Calculations on Ga on N's site in wurtzite GaN (P63mc) (charge +2, spin 1, about C3v symmetry, nucleus: Ga with 3 N at 1.90 to 1.92 Å and 1 Ga at 2.37 Å, 2.37 Å from the atom with the most spin, mean of 3 alike) with DD-PBE0 on HSE06 geometries (remark: the isotropic part lacks core polarization) yield a ⁶⁹Ga isotropic hyperfine coupling of 111 MHz and an axial hyperfine coupling constant b of ⁶⁹Ga (with A∥ = a + 2b) of 32.1 MHz. Calculations on one Cu interstitial in organosilicate glass (SiCOH) with one CH3 per Si (q = -1, midgap Fermi level, mean over the most stable site in each supercell) with DD-PBE0 on r2SCAN geometries (remark: not checked against measurements; the glass is a bond-switching model) yield a dissolution energy with respect to a free Cu atom of 1.54 eV. With CCSD(T) with measured sublimation enthalpies and rev-vdW-DF2's formation energy of the solid, we obtain for the reaction 3 Ir(acac)(CO)2(g) + 5/3 Si3H8(g) → Ir3Si5(s) + 3 CH3C(O)CHCCH2(g) + 3/2 CO2(g) + 9/2 CO(g) + 20/3 H2(g) + 3/2 H2O(g) (acac: acetylacetonate) an enthalpy change of the reaction at 298 K of 0.18 eV. With r2SCAN+rVV10, we obtain for RuO4 adsorbed on a full inhibitor layer of methanesulfonic acid (bound by MeSO3H + OH* → CH3SO3* + H2O; 3.4 per nm²), less one molecule per cell, on amorphous SiO2 with 4.1 OH per nm² (1.45 nm² cell) (remark: one patch of a glass that a learned potential made; the slab has a lower form) a shortest ruthenium–oxygen distance, from the molecule to an inhibitor of 3.16 angstrom, a z-position of the precursor Ru relative to the top heavy atom of the undisturbed layer of -0.7 angstrom and a net Bader charge of the adsorbed molecule of -0.02 e. With r2SCAN + SOC, we obtain for C49 HfSi2 (Cmcm) (remark: not checked against measurements) a squared Drude plasma frequency (ħω_p)² along a of 17.6 eV², a ħ²ω_p² (Drude, E ∥ b) of 6.84 eV² and a ħ²ω_p² (Drude, E ∥ c) of 21.0 eV². Calculations on the reaction Mo((CH3)3CNH)((CH3)3CN)(NH2)* → Mo((CH3)3CN)2(NH2)* + H* on Mo/N-terminated β-Mo2N(001) with harmonic transition-state theory on r2SCAN+rVV10//rev-vdW-DF2 (remark: the same calculation in rev-vdW-DF2 missed its lab check on barriers; the program warned about an electronic state; the barrier may be too low, as DFT didn't follow the whole path) yield a log10 of the forward rate constant in s⁻¹ at 200 °C of 6.9, a log10 of the forward rate constant in s⁻¹ at 300 °C of 8.2, a log10 of the forward rate constant in s⁻¹ at 400 °C of 9.1 and a log10 of the site-normalized backward rate constant in s⁻¹ at unit coverages, 300 °C of 3.9. Calculations on an isolated Kr⁰–Rb⁰ atom pair (lowest-energy state found, with respect to the isolated atoms) with scalar-relativistic Hartree-Fock (remark: not checked against measurements) yield a V(r = 0.3 Å) of 8508.6 eV, a V(r = 0.35 Å) of 5768.6 eV, a V(r = 0.4 Å) of 3994.0 eV, a V(r = 0.45 Å) of 2877.9 eV, a V(r = 0.5 Å) of 2154.2 eV and a V(r = 0.6 Å) of 1171.1 eV. Calculations on the loss of one O atom from adsorbed CO<sub>2</sub> to the Mo(110) surface, leaving CO* and O* with harmonic transition-state theory on RPBE//rev-vdW-DF2 yield a log10 of the forward rate constant in s⁻¹ at 200 °C of 11.8, a log10 of the forward rate constant in s⁻¹ at 300 °C of 12.1, a log10 of the forward rate constant in s⁻¹ at 400 °C of 12.3, a log10 of the site-normalized backward rate constant in s⁻¹ at unit coverages, 300 °C of -2.9 and a log10 γ at 300 °C, γ = reaction probability per gas-surface collision of -0.1. Calculations on the reaction Hacac → C5H7O2* + H* (by C-H scission; Hacac = acetylacetone (enol)) on bare Cu(111) slab (0.88 nm² supercell) with rev-vdW-DF2//r2SCAN+rVV10 (remark: not checked against measurements) yield a ΔE<sub>r</sub> for forming the adsorbed products from the non-interacting reactants of -0.20 eV. Calculations on a C atom (bonded to 3 H and N; one of 6 alike) of intact adsorbed ZrCp(NMe2)3 on pristine RuAl(110) (surface coverage 1.00 nm⁻²) with RPBE ΔSCF on r2SCAN+rVV10 geometries (remark: its lab check passed, but had no case like this) yield a BE(C 1s) relative to the Fermi edge with single-line experimental calibration of 285.47 eV. Calculations on the reaction Ga(CH3)2* + F* → Ga vacancy + GaF(CH3)2(g) at a top Ga atom (originally bonded to 6 F) on GaF3(01-12) at its sixfold site (2.01 nm² cell) with rev-vdW-DF2//r2SCAN+rVV10 (remark: not checked against measurements; a state may be metastable) yield an etch product desorption energy of 2.82 eV. Calculations on single Au atom on suspended graphene with a one-ring pore (six C atoms removed) and O substituted at its 6 rim sites with r2SCAN+rVV10 (remark: this method missed its lab check) yield an adsorption energy at the most stable site, relative to the isolated atom (positive = bound) of 0.66 eV, an energy change on moving one Au atom from the bulk to its most stable site of 3.15 eV and a ΔE<sub>min</sub> (ref. adatom on pristine sheet) of -0.16 eV.